Computed values

1. initially clean GaN(10$\bar{1}$0) with 4.1 nm⁻² of N replaced, each by 3 Br, simulation cell with a 0.99 nm² cross-section parallel to the surface: rev-vdW-DF2//r2SCAN+rVV10 (remark: a rebuilt layer, which a real surface needn't reach) ΔV$_{vac}$ relative to the unmodified surface, referenced to the bulk-like potential in the slab interior 1.00 eV
2. 4H-SiC(11$\bar{2}$0), clean before adsorbing 11.2 Cl nm⁻², simulation cell with a 1.07 nm² cross-section parallel to the surface: rev-vdW-DF2//r2SCAN+rVV10 (remark: a rebuilt layer, which a real surface needn't reach; r2SCAN+rVV10 missed its lab check on level shifts) ΔV$_{vac}$ relative to the unmodified surface, referenced to the bulk-like potential in the slab interior 0.02 eV
3. HF-dosed β-Si$_{3}$N$_{4}$(0001) with 6.0 nm⁻² NH$_{2}$ and 6.0 nm⁻² NH, at HF coverage 1.3 nm⁻², simulation cell with a 1.50 nm² cross-section parallel to the surface: RPBE//r2SCAN+rVV10 ΔV$_{vac}$ relative to the unmodified surface, referenced to the bulk-like potential in the slab interior 0.08 eV
4. reconstructed SiO$_{2}$ (α-cristobalite) (101) with NH$_{2}$, after adsorbing 0.6 HCl per nm², simulation cell with a 1.63 nm² cross-section parallel to the surface: rev-vdW-DF2//r2SCAN+rVV10 (remark: the surface is metastable, as it has a lower form) ΔV$_{vac}$ relative to the unmodified surface, referenced to the bulk-like potential in the slab interior 0.99 eV